* In-Ga-Zn oxide (amorphous, 1:1:4 metal atomic ratio), O atom (bonded to 1 Ga and 2 Zn; 3.08 Å from the defect) at an O vacancy (charge 0; the missing O was bonded to 1 In, 1 Ga and 1 Zn; nearest metals In at 1.9 Å, Zn at 2.0 Å, Ga at 2.0 Å, Zn at 3.2 Å and Zn at 3.3 Å): DFT (r2SCAN) (remark: not checked against measurements; a learned potential made the glass; it may ionize in a larger cell; with the core hole its sign may differ) O 1s binding energy shift without final-state effects, relative to the O average in the defect-free film 0.26 eV, initial-state ΔBE(O 1s) vs. the same atom without the defect 0.02 eV
* Ru (P63/mmc), Br diffusing interstitially: r²SCAN+rVV10 on rescaled r²SCAN geometries (remark: not checked against measurements; the small cell strains the interstitial, raising its energy; the small cell strains the saddle, raising its energy) energy barrier to diffusion parallel to the (001) plane uncorrected for zero-point vibrations 0.64 eV, activation energy for migration in the (001) plane including r2SCAN zero-point energy 0.62 eV
* gas-phase dissociative electron attachment e⁻ + BMe3 → BMe2 + CH3⁻: PBE0-D3(BJ)//ωB97X-D3(BJ) (remark: not checked against measurements) thermodynamic energy threshold E_thr at 0 K 4.37 eV
* clean W(110), reaction HfI4 → HfI3* + I* at a full inhibitor layer of acetylacetone (enol) (bound by Hacac → C5H7O2* + ½ H2; 2.7 per nm²), less one molecule per cell,, at a gas pressure of 10 Pa, in a 1.48 nm² simulation cell: transition-state theory on rev-vdW-DF2//r²SCAN+rVV10 (remark: not checked against measurements; with estimated vibrations) Arrhenius Ea of the reaction from the adsorbed state at 250 °C 0.74 eV, common logarithm of the forward reaction rate coefficient (per second, from the adsorbed state) at 250 °C 6.0, log10 kr (reverse reaction, kr in s⁻¹) at 250 °C 11.1, log₁₀ of the forward reaction rate per surface site (s⁻¹) at 250 °C, back reaction ignored 3.9
* ZrCp(NMe2)3 adsorbed on bare rutile TiO2(110), undissociated, 0.87 molecules/nm²: rev-vdW-DF2//r²SCAN+rVV10 (remark: not checked against measurements; depends on the slab's thickness; at best metastable, as a reacted form is lower in r2SCAN+rVV10) adsorption energy, defined as E(adsorbate/surface) − E(surface) − E(free adsorbate) -1.16 eV
* HF-modified H:Si(100)-(2×1) (3.4 added HF/nm², originally one H per dimer atom), recoil ejection of SiF3 from the surface, whole SiF3 group kicked along the outward surface normal, 1 Si–Si bond to the surface, group's Si atom 1.08 Å below the topmost atom, 1.18 nm² cell, 0 K: HSE06 on r²SCAN geometries (remark: the same calculation in r2SCAN missed its lab check on differences between elements' cohesive energies) single-point removal energy of neutral SiF3 with no geometry optimization 3.18 eV
* TiSi2(001) (Strukturbericht C54, clean surface), O atom (bonded to H and C, and to Ti of the surface) of intact adsorbed MeOH, coverage 0.64 × 10¹⁴ cm⁻²: r²SCAN+rVV10 (remark: the thin slab distorts; the surface is metastable, as it has a lower form) length of the O–H bond 0.97 Å, length of the O–C bond 1.44 Å, r(O_ads–Ti_surf) 2.16 Å, height relative to the topmost heavy atom of the surface before adsorption 2.2 Å
* layered hexagonal (held flat) ZnO with Cd on 8.33% of the cation sites, stress-free, one quasi-random Zn44Cd4O48 cell: r²SCAN+rVV10 (remark: the same calculation in HSE06 missed its lab check) calculated band gap (counting any defect levels) 1.3 eV
* the reaction BH2OCH(CH2N(CH3)2)(CH3)* → BHOCH(CH2N(CH3)2)(CH3)* + H* on Cu(111): RPBE//rev-vdW-DF2 (remark: the reactant is unbound in this method, so this means little) ETS − EIS, with the adsorbed reactant as initial state 0.25 eV
* nitrogen incorporated in place of oxygen in an amorphous oxide of In, Ga and Zn in the atomic ratio 2:3:1, O site originally coordinated by two Ga at 1.94 and 2.06 Å and two In at 2.23 and 2.37 Å: HSE06 (relaxed in HSE06) (remark: a learned potential made the glass; not checked against measurements, and a related check on crystals missed; one site in one model) reaction energy Er for occupying the vacant O site from ½N2 (charge state going from 0 to -1, electron chemical potential at the CBM, negative if downhill) -0.51 eV, reaction energy Er for occupying the vacant O site from ½N2 (charge state going from +2 to -1, electron chemical potential at the CBM, negative if downhill) -0.55 eV
* bond scission in COH* to give OH* and a carbon adatom on the Si-terminated PtSi(011) facet (axes ordered b < a < c): rev-vdW-DF2 C-O bond length in the transition state (breaking bond) 1.69 Å, ν_imag of the transition state (magnitude, slab frozen) 143 cm⁻¹, Q_ads^TS (Bader, net) -1.20 e, ZPE(TS) − ZPE(reactant state) -0.07 eV
* (0001)-oriented LaF3 surface, reaction La(Me2amd)3* → La vacancy + La(Me2amd)3(g) (Me2amd = N,N'-dimethylacetamidinate) at a top La atom (originally bonded to 9 F), surface unit cell of 1.33 nm²: ωB97M-V//r²SCAN+rVV10 (remark: not checked against measurements; a state may be metastable; crowded by its periodic images) etch product desorption energy 4.44 eV
* free pair of neutral hydrogen and titanium atoms, lowest electronic state found, unrestricted calculation: scalar-relativistic r²SCAN expectation value of the total spin-squared operator S² at r = 0.05 Å 8.75, expectation value of the total spin-squared operator S² at r = 0.07 Å 8.75, expectation value of the total spin-squared operator S² at r = 0.1 Å 8.75, expectation value of the total spin-squared operator S² at r = 0.125 Å 8.75, expectation value of the total spin-squared operator S² at r = 0.15 Å 8.75, expectation value of the total spin-squared operator S² at r = 0.2 Å 3.75
* F_O defect in melt-quenched amorphous InGaZnO4 (quench rate: 3 K/ps), O site originally coordinated by Zn (1.99 Å) and two In (2.03 and 2.05 Å): hybrid DFT (HSE06) (remark: a learned potential made the glass; not checked against measurements; one site in one model) reaction energy Er for occupying the vacant O site from ½F2 (charge state going from 0 to +1, electron chemical potential at the CBM, negative if downhill) -3.73 eV, reaction energy Er for occupying the vacant O site from ½F2 (charge state going from +2 to +1, electron chemical potential at the CBM, negative if downhill) -4.62 eV
* amorphous In-Ga-Zn oxide (In:Ga:Zn = 3:1:1), In atom (neighbours O at 2.03, 2.04, 2.09 and 2.15 Å; nearest metal In at 3.22 Å; 2.35 Å from the defect) at an O vacancy (charge +1; the missing O was bonded to 2 In and 2 Zn; nearest metals Zn at 1.7 Å, In at 2.1 Å, Zn at 2.3 Å, In at 2.4 Å and In at 3.8 Å): HSE06 on r²SCAN geometries (remark: a learned potential made the glass; it may ionize in a larger cell; this form is never the stable one in HSE06) local s spin magnetization inside the PAW sphere 0.003 electrons, on-site p spin magnetisation within the PAW radius 0.000 electrons, spin-up minus spin-down d occupation in the atom's PAW sphere 0.000 electrons
* Mo (Im-3m), uniaxial tension along [111] superimposed on a constant hydrostatic pressure of 8 GPa, other stress components relaxed, stress and strain relative to the hydrostatic state: RPBE true stress σ at a tensile strain of 15% 26.2 GPa, true stress σ at a tensile strain of 17.5% 28.8 GPa, true stress σ at a tensile strain of 20% 31.1 GPa, true stress σ at a tensile strain of 22.5% 32.4 GPa, true stress σ at a tensile strain of 25% 32.0 GPa, true stress σ at a tensile strain of 27.5% 31.3 GPa
* gaseous GaH(OEt), name: ethoxohydridogallium: CCSD(T)//ωB97X-D3(BJ) (remark: not checked against measurements) first vertical ionization energy 7.93 eV, first adiabatic ionization energy 6.89 eV, EA_v 1.09 eV, adiabatic electron affinity 1.58 eV, VDE of the anion 2.00 eV
* fluorine incorporated in place of oxygen in an amorphous oxide of In, Ga and Zn in the atomic ratio 1:1:2, fourfold O site in the pristine host, with Ga at 1.90 Å, Zn at 2.08 and 2.25 Å, and In at 2.09 Å: DD-PBE0 (remark: a learned potential made the glass; not checked against measurements; one site in one model; includes a lasting rearrangement of the glass) reaction energy Er for occupying the vacant O site from ½F2 (charge state going from 0 to +1, electron chemical potential at the CBM, negative if downhill) -3.20 eV, reaction energy Er for occupying the vacant O site from ½F2 (charge state going from +2 to +1, electron chemical potential at the CBM, negative if downhill) -4.22 eV
* gaseous MoO2Cl2(SMe2)⁺, doublet, rearranged, cation of: dichloro(dimethyl sulfide)dioxomolybdenum: ωB97X-D3(BJ) minimum Hirshfeld atomic spin population ρs(O) -0.02, maximum Hirshfeld spin population ρs(O) 0.04, minimum Hirshfeld atomic spin population ρs(Cl) 0.04, maximum Hirshfeld spin population ρs(Cl) 0.11
* SrHg2Sn2 (C2/m), crystal structure from r²SCAN, cell edges b, c, a in order of increasing length: LAK constant-mean-free-path ρλ (harmonic mean over the three principal axes) 44.0 ×10⁻¹⁶ Ω m²
* fcc Al Σ3 [1-10] ATGB with (77-5)/(-1 -1 11) planes: DFT (r2SCAN) (remark: this method missed its lab check) grain boundary formation energy 0.5 J/m2, excess volume per area, ΔV/A 0.29 Å
* hydrogen-terminated Si(001)-2×1 surface with SB steps in the rebonded configuration, reaction H* + H* → H2(g) (recombinative desorption) at two neighbouring rebonded atoms at a step's foot (Ge-H and Ge-H), surface cell area 4.73 nm²: transition-state theory on RPBE//r²SCAN+rVV10 (remark: r2SCAN+rVV10 missed its lab check on barriers) common logarithm of the reaction rate constant over the barrier (s⁻¹) at T = 400 °C 4.3, common logarithm of the reaction rate constant over the barrier (s⁻¹) at T = 600 °C 6.6, common logarithm of the reaction rate constant over the barrier (s⁻¹) at T = 800 °C 8.1, common logarithm of the reaction rate constant over the barrier (s⁻¹) at T = 1000 °C 9.1
* interstitial C defect in the near-interface region of a SiO2/4H-SiC(11-20) stack, 0.9 Å into the amorphous SiO2 from interface 1, bonded to 1 C + 1 O at charge +2, bonded to 1 O at charge -2: hybrid DFT (HSE06) (remark: one site in one model; one charge is only metastable; includes a wider rearrangement of the stack; the defect moves or rebonds away from this site; not converged with the cell's size; its depth differs with its charge; this method missed its lab check) (0/-1) charge transition level above the VBM of 4H-SiC 3.85 eV, EC − E(0/-1) for 4H-SiC -0.72 eV, Fermi level above the amorphous SiO2 VBM at which charge states 0 and -1 have equal formation energy 6.24 eV, EC − Et (0/-1, a-SiO2) 1.23 eV, (0/-2) charge transition level above the VBM of 4H-SiC 3.26 eV, EC − E(0/-2) for 4H-SiC -0.12 eV
* BaZrO3 with the perovskite structure, I4/mcm film in (001) orientation, strained 0% along both in-plane directions: r²SCAN+rVV10 (remark: not checked against measurements; its symmetry isn't settled) fractional contribution of oxygen to the valence band edge 0.99, zirconium character of the conduction-band-edge states 0.89, barium character of the conduction-band-edge states 0.07